Simulation summary

Calculations on a Si dangling bond (backed by three Si, a centre of the Pb family) near the interface of SiO2/Si0.75Ge0.25(110) strained to Si (0.7 Å into the Si0.75Ge0.25 from interface 2, total charge 0, reaction: Si-H → H in one of that atom's back bonds) with RPBE + transition-state theory with a kT/h prefactor (remark: one path at one site in one model; the same calculation in HSE06 missed its lab check) yield a log10 of the zero-point-corrected forward rate per second (at 125 °C) of -10.3 and a log10 of the zero-point-corrected forward rate per second (at 400 °C) of -0.6. Calculations on the fifth transition state in the aqueous oxidation of the Ge-Si bond of GeH(OH)2-SiH3 (a cluster model of SiGe) by H2O2 with HF (3 further explicit waters, etchant at 1 mol/L, its parts already together, multistep oxidation; at this point: Ge-O forms, O-O breaks and 3 H transfers) with ωB97M-V/SMD//B3LYP-D4 yield a Ge-Si Wiberg bond order (bond to the leaving group) of 0.15, an intrinsic atomic orbital charge on the central Ge of 0.68 e, an intrinsic atomic orbital charge on the leaving Si of 0.95 e and a Ge-O Wiberg bond order (forming bond) of 0.28. With LAK on r2SCAN geometries, we obtain for an O atom (bonded to 1 In, 1 Ga and 1 Zn; 2.02 Å from the defect) at interstitial H (charge +1; as a hydroxyl; nearest metals Ga at 2.4 Å, Zn at 2.5 Å, In at 2.6 Å, In at 3.1 Å and Zn at 3.1 Å) in a-InGaZnO4 (cooling rate 3 K/ps) (remark: such values missed their lab check; a learned potential made the glass) a quadrupole coupling C_Q of ¹⁷O of 4.77 MHz. Calculations on a Ga atom (bonded to 4 O at 1.82 to 1.95 Å) in amorphous oxide of In and Ga in the atomic ratio 1:5 (defect-free, quenched sample 4) with HSE06 on r2SCAN geometries (remark: such values missed their lab check; a learned potential made the glass) yield a quadrupole coupling C_Q of ⁷¹Ga of 27.6 MHz.